Formula	Symmetry	Case	Theory	Result
BaLu2MnO5	Pnma	temperature: 300	Boltzmann equation in r²SCAN+U	mean relative phonon linewidth at room temperature (r2SCAN+U) 3.0 %; wave-like tunneling fraction of the lattice thermal conductivity at room temperature from the Boltzmann transport equation with r2SCAN+U 14.38 %
Cr₅O₁₂	Pbcn	temperature: 300	Boltzmann equation in r²SCAN+U	mean relative phonon linewidth at room temperature (r2SCAN+U) 1.0 %
KAlV₃O₈	Cm	temperature: 300	Boltzmann equation in r²SCAN+U	mean relative phonon linewidth at room temperature (r2SCAN+U) 2.9 %; wave-like tunneling fraction of the lattice thermal conductivity at room temperature from the Boltzmann transport equation with r2SCAN+U 9.83 %
Tl₂Ni₂(SO₄)₃ langbeinite	-	temperature: 300	Boltzmann equation in r²SCAN+U	mean relative phonon linewidth at room temperature (r2SCAN+U) 6.6 %; r2SCAN+U coherence fraction κ_C/(κ_P + κ_C) at room temperature 59 %